formula & symmetry & functional & result \\
\hline
Sr2CaCu4O8 & Cmmm & r2SCAN meta-GGA & volume 13 Å³ per atom \\
La3N4Th & Cmmm & r2SCAN meta-GGA & states at Fermi level with spin-orbit coupling 0.20 per eV per atom \\
Cl8Co2KPb & R-3 & r²SCAN+U+rVV10 & sizes of spin moments (with spin-orbit coupling, Co) 2.60 μB; net spin moment (with spin-orbit coupling) 6.61 μB per formula unit \\
RbS3Sb & P21 & r²SCAN+rVV10 & nearest neighbours (S–S) 2.06 Å; nearest neighbours (Sb–S) 2.33 Å; nearest neighbours (Rb–S) 3.39 Å \\
DyS4SmTl2 & P2/m & r²SCAN+rVV10 & mean Bader basin volume (Tl) 29.6 Å³; mean Bader basin volume (Sm) 17.6 Å³; mean Bader basin volume (Dy) 15.8 Å³; mean Bader basin volume (S) 29.3 Å³ \\
CePdSn & P-62m & r2SCAN meta-GGA & electrons per atom (filled shells, Sn 5s) 1.3; band centre from the Fermi level (filled shells, Sn 5s) -7.69 eV; electrons per atom (filled shells, Sn 5p) 2.7; band centre from the Fermi level (filled shells, Sn 5p) -2.73 eV \\
CeLi4Sc3Se8 & R-3m & r2SCAN meta-GGA & electron mass (in the ab plane) 0.61 m_e; electron mass (along c) 1.0 m_e \\
K2MoO6Pa & I4/mmm & r2SCAN meta-GGA & mean electron mass 1.30 electron masses \\
Ni3Ti5 & I4/mcm & r2SCAN meta-GGA & colour CIELAB (L*) 79; colour CIELAB (a*) -1; colour CIELAB (b*) 1; colour CIELAB (C*) 1 \\
Ce3N11Si6 & P4bm & r2SCAN meta-GGA & density 4.95 g/cm³ \\
Ba5Cu2S6 & Pbam & r²SCAN+rVV10 & calculated band gap 1.1 eV \\
C9H5NO3 & Pbcn & r²SCAN+rVV10 & mean Bader charge (C) 0.48 e; mean Bader charge (H) 0.15 e; mean Bader charge (O) -1.23 e; mean Bader charge (N) -1.41 e \\